DFT results

Task: estimate the r2SCAN result for La2CoPdN in P4/mmm.
Answer: absorption of a small sphere in water (400 to 700 nm) 19 μm²/μm³ and absorption of a small sphere in water (700 to 1350 nm) 6.8 μm²/μm³

Task: estimate the r2SCAN result for Ca2Cu7Al in P-4m2.
Answer: absorption of a small sphere in water (400 to 700 nm) 28 μm²/μm³ and absorption of a small sphere in water (700 to 1350 nm) 2.7 μm²/μm³